1. Ba2Y2ZrTiN6 in C2, No. 5: HSEsol formation energy -1.6 eV/atom
2. TlIn4Bi3 in I4/mcm: r²SCAN+rVV10 formation energy 0.0 eV/atom
3. W6MoRe2O24F3 in C2/m, No. 12: DFT (r2SCAN) formation energy -2.3 eV/atom
4. NdDyBiO4Cl in P4mm, No. 99: hybrid DFT (HSE06) formation energy -2.7 eV/atom
5. Ti3NbN4 in Pm-3m: DFT (r2SCAN) formation energy -1.7 eV/atom
6. LiIn4P3TeS in Imm2, No. 44: r²SCAN+rVV10 formation energy -0.6 eV/atom
7. Ge4S5 in C2/m, No. 12: r²SCAN+rVV10 formation energy -0.2 eV/atom
8. Sn2Sb2Se5 in P-3m1, No. 164: DFT (r2SCAN) formation energy -0.3 eV/atom [measured: Sn2Sb2Se5 (phase not stated): formation enthalpy -338.6 kJ/mol, or -0.3899 eV/atom (298 K, EMF)]
9. Heusler Ni2ZrAl: DFT (r2SCAN) formation energy -0.6 eV/atom
10. La4Si3 in I-43d, No. 220: DFT (r2SCAN) formation energy -0.8 eV/atom
11. Ca2Ge3F15 in P1, No. 1: r²SCAN+rVV10 formation energy -3.2 eV/atom
12. Ag2Cr3Hf4Si3O24 in Pnc2, No. 30: DFT (r2SCAN) formation energy -2.6 eV/atom
13. rhombohedral perovskite mercury titanate in R-3c, No. 167: r²SCAN+rVV10 formation energy -2.2 eV/atom
14. TiSi39C40 in Pmm2, No. 25: hybrid DFT (HSE06) formation energy -0.3 eV/atom
15. erbium chloride in I4/m, No. 87: r²SCAN+rVV10 formation energy -2.7 eV/atom [measured: ErCl3 (C2/m): formation enthalpy -998.7 kJ/mol (298 K)]
16. Ge4Se3S in R3m, No. 160: r²SCAN+rVV10 formation energy -0.2 eV/atom